Calculated properties

r2SCAN run on MnPdCoNi5 (Amm2) finished: mean distance from Co to its 12 nearest neighbours = 2.535 Å
TASK run on Y5GeTe4, thin film exposing the (001) face, ~9 Å thick finished: density of states within about 0.2 eV of the Fermi level = 0.378 states/eV per atom
r2SCAN run on AgGaS2 (Pmn21), (100) surface, thickness t = 7.8 Å finished: surface energy = 0.24 J/m2
LDA run on Zn3Ta2O8 (C2/c), substitutional Zr on the Ta site, substitution level 1/4 (remark: doubtful: the moment doesn't fit the electron count, so bands are partly filled on this k-mesh) finished: net spin moment of the cell = 0.849 μB, largest spin moment on one atom = 0.131 μB
HSE06 run on Fe3Al2 (Fdd2), (100) surface, thickness t = 8.6 Å (remark: doubtful: the cells may differ in a second way, such as a distortion that only some of them made, so their differences needn't come from the stated change) finished: work function = 4.75 eV
PBEsol run on PbCO2Cl (C2/m), (110) surface, thickness t = 8.3 Å finished: theoretical band gap = 2.98 eV
HSE06 run on Sc6SiS5 (C2/m), (010) surface, thickness t = 5.5 Å (remark: doubtful: it includes the strain energy of another functional's geometry) finished: surface energy = 1.04 J/m2
HSE06 run on Lu2Ge2O7 (C2/m), substitutional N on the O site (site 3 of 3), substitution level 1/21 finished: theoretical widest gap near the Fermi level = 3.053 eV, theoretical gap between filled and empty levels = 3.053 eV, net spin moment of the cell = 1 μB, largest spin moment on one atom = 0.656 μB
r²SCAN+rVV10 run on ordered YSc0.75In0.25N2 (R3m), neutral Sc vacancy (site 3 of 3), 48-atom simulation cell (remark: doubtful: the moment doesn't fit the electron count, so bands are partly filled on this k-mesh) finished: net spin moment of the cell = 2.625 μB, largest spin moment on one atom = 0.343 μB
SG4 run on Bi5As3Te6 (Pm) finished: volume = 30.1 Å³/atom
r2SCAN run on Nb2Ni7 (C2/m), (001) surface, thickness t = 11.7 Å finished: surface energy = 2.58 J/m2
BEEF-vdW run on Rb2CaSn2Se4 (C2/m), (010) surface, thickness t = 6.2 Å (remark: doubtful: the cell's symmetry or starting geometry may have kept it from a lower structure) finished: theoretical smallest direct gap = 1.458 eV
PBEsol run on CoCu6Al (R-3m) finished: net magnetic moment = 0.18 μB/atom
r²SCAN+SOC run on Ag12Ga3Sn (P4/mmm), Li substituting for Ga (site 2 of 2), 1 in 6 (remark: doubtful: the k-mesh, or the interpolation on it, may be too coarse) finished: density of states within about 0.4 eV of the Fermi level = 0.323 states/eV per atom
MACE-MPA-0 (machine-learned potential) run on Sc5Sb3S (P63/mcm) finished: shear modulus (Hill average) = 43.42 GPa, Young's modulus (Hill average) = 111.6 GPa, elastic constant C11 = 164.8 GPa, elastic constant C12 = 68.65 GPa, elastic constant C13 = 51.85 GPa, elastic constant C33 = 119.9 GPa
HSE06 run on L1₁-ordered PtCu, substitutional Ag on the Pt site, substitution level 1/16 finished: density of states within about 0.4 eV of the Fermi level = 0.342 states/eV per atom